Within r²SCAN with HSE06 band edges, the point defect Mo_{Nb} in Nb2Ba4O9 in P63/m (in the growth that favours it most) (remark: further charges may be stable) is found to have a formation energy at the VBM for charge state +1 of -3.03 eV, a formation energy at the VBM for charge state 0 of 0.49 eV and a formation energy at the VBM for charge state -1 of 4.63 eV. Within r²SCAN with HSE06 band edges, the point defect S_{N} in Ag3NSeO3 in R3c (in equilibrium with the phases into which the crystal would decompose) is found to have a formation energy at the VBM for charge state +1 of 1.10 eV. Within r²SCAN with HSE06 band edges, W on Nb's site in monoclinic AlNbO4 in C2/m (in the growth that favours it most) (remark: further charges may be stable) is found to have a formation energy at the VBM for charge state +1 of -3.38 eV and a formation energy at the VBM for charge state 0 of 0.82 eV. The point defect V_{Al} in AlGaSb2 in P-4m2 (in the growth that favours it most) was studied in r²SCAN+rVV10 with HSE06 band edges, where its formation energy at the VBM for charge state +3 equals 2.50 eV, its formation energy at the VBM for charge state +2 equals 2.59 eV, its formation energy at the VBM for charge state -1 equals 2.85 eV, its formation energy at the VBM for charge state -2 equals 3.18 eV and its formation energy at the VBM for charge state -3 equals 3.82 eV. The point defect S_{N} in Ti2Sr5N6 in C2/c (site 8f at 0.21 0.1 0.43, in the growth that favours it most) was studied in r²SCAN with HSE06 band edges (remark: further charges may be stable), where its formation energy at the VBM for charge state +1 equals 0.07 eV. Within r²SCAN with HSE06 band edges, the point defect As_{i} in sodium thioarsenite in P213 (in the growth that favours it most) (remark: further charges may be stable) is found to have a formation energy at the VBM for charge state +3 of -0.33 eV. The point defect Mn_{Cu} in HgCu2SiTe2Se2 in C2 (in the growth that favours it most) was studied in r²SCAN+rVV10 with HSE06 band edges (remark: further charges may be stable), where its formation energy at the VBM for charge state +1 equals 0.23 eV. The point defect Sr_{i} in CaFe2O4-type strontium indate (in the growth that favours it most) was studied in r²SCAN with HSE06 band edges (remark: further charges may be stable), where its formation energy at the VBM for charge state +2 equals 0.56 eV. O on F's site in Ca5Bi3F in I4/mcm (in the growth that favours it most) was studied in r²SCAN+rVV10 with HSE06 band edges, where its formation energy at the VBM for charge state 0 equals 0.08 eV and its formation energy at the VBM for charge state -1 equals 0.09 eV. The point defect Mn_{In} in InPS4 in I-4 (in the growth that favours it most) was studied in r²SCAN with HSE06 band edges, where its formation energy at the VBM for charge state +2 equals 0.77 eV, its formation energy at the VBM for charge state +1 equals 0.48 eV and its formation energy at the VBM for charge state 0 equals 0.80 eV. Within r²SCAN with HSE06 band edges, the point defect Si_{i} in bixbyite indium oxide (in the growth that favours it most) (remark: further charges may be stable) is found to have a formation energy at the VBM for charge state +4 of -6.61 eV. Within r²SCAN with HSE06 band edges, the point defect Nb_{Ti} in TiZrCa2Si2O10 in P-1 (in the growth that favours it most) (remark: further charges may be stable) is found to have a formation energy at the VBM for charge state +1 of -3.73 eV and a formation energy at the VBM for charge state 0 of 0.40 eV. Within r²SCAN with HSE06 band edges, the point defect Na_{K} in TaSmNaKO5 in P4/nmm (in the growth that favours it most) is found to have a formation energy at the VBM for charge state +1 of -0.41 eV and a formation energy at the VBM for charge state 0 of 0.59 eV. The point defect Fe_{i} in B-tantalum pentoxide (in the growth that favours it most) was studied in r²SCAN with HSE06 band edges (remark: further charges may be stable), where its formation energy at the VBM for charge state +4 equals -9.66 eV, its formation energy at the VBM for charge state +3 equals -8.53 eV, its formation energy at the VBM for charge state +1 equals -2.02 eV and its formation energy at the VBM for charge state 0 equals 2.14 eV. The point defect Gd_{Zr} in HZO in P-1 (in the growth that favours it most) was studied in r²SCAN with HSE06 band edges, where its formation energy at the VBM for charge state +1 equals 1.38 eV, its formation energy at the VBM for charge state 0 equals 2.08 eV and its formation energy at the VBM for charge state -1 equals 2.85 eV. The point defect V_{F} in L-Mg2NF (in the growth that favours it most) was studied in r²SCAN with HSE06 band edges, where its formation energy at the VBM for charge state +1 equals -1.64 eV and its formation energy at the VBM for charge state 0 equals 0.64 eV.